At the ωB97X-D3(BJ) level, the gas-phase insertion Ni(tmeda)Cl2 + SiCl2 → Ni(SiCl3)(tmeda)Cl (tmeda: tetramethylethylenediamine) (remark: a ground state's spin is unsure) shows a Hirshfeld charge on the Ni in the product of 0.18 e and a Hirshfeld charge on the Si in the product of 0.17 e.

According to ωB97X-D3(BJ), Ni(CO)3 + SiHCl3 → NiH(SiCl3)(CO)3 (gas phase, oxidative addition) (remark: the bond is only partly broken in the product) has a Hirshfeld charge on the Ni in the product of -0.08 e.